Calculated properties

[HISS] potassium gold selenide KAuSe2 (P4/mbm), (100) biaxial strain, ε = -1%: computed min. direct gap = 2.405 eV, strain energy = 1.227 meV per atom, average in-plane stress (tensile positive) = -0.700 GPa
[TASK] Ag2VAsO6 (P-1): computed min. direct gap = 1.839 eV
[HSE06 hybrid DFT] Pb2Ti3O8 (C2/m), +1% biaxial strain in the (010) plane: computed min. direct gap = 3.139 eV
[r2SCAN meta-GGA] layered hexagonal MgMoN2, (0001) biaxial strain, ε = +2%: computed min. direct gap = 1.656 eV
[evGW0@r2SCAN] MgO (Fm-3m), +1% uniaxial strain along [001]: computed min. direct gap = 8.096 eV [experimental value: unstrained MgO (magnesia, Fm-3m): band gap = 7.8 eV]
[GGA-PBEsol] MgCd2ZnS4 (R3m): computed min. direct gap = 1.404 eV
[DSH+SOC] Li2HgSiSe2Te2 (Fmm2), applied [010]–[100] shear of +1.2%: computed min. direct gap = 1.618 eV
[r2SCAN+rVV10] rhombohedral Al4C3, (11-20) biaxial strain, ε = -0.75%: computed min. direct gap = 2.334 eV
[WC] Al3BP3As (Pmm2): computed min. direct gap = 0.688 eV
[DD-r2SCANH] ordered Mg0.25Zn0.75Se0.5Te0.5 (Cm): computed min. direct gap = 2.274 eV
[HSE06 hybrid DFT] strontium indium oxide Sr2In2O5 (P4/mmm): computed min. direct gap = 2.696 eV
[HSE06 hybrid DFT] Ba2TlNbO6 (Fm-3m): computed min. direct gap = 4.077 eV
[HSE06 hybrid DFT] lithium indium telluride LiInTe2 (P-3m1), -1.5% uniaxial strain parallel to [11-20]: computed min. direct gap = 1.475 eV, strain energy = 1.073 meV per atom, stress along the uniaxial loading direction (positive for tension) = -0.871 GPa [experimental value: unstrained LiInTe2 (tetragonal, I-42d): band gap = 1.5 eV (direct)]
[HSE06 hybrid DFT] LaSbS2F2 (Pmn2_1): computed min. direct gap = 2.588 eV
[HSE06 hybrid DFT] potassium scandium bismuth oxide KSc2BiO6 (R3), P = 8 GPa: computed min. direct gap = 2.997 eV
[r2SCAN meta-GGA] Ca2AuO2Br (R-3m): computed min. direct gap = 3.251 eV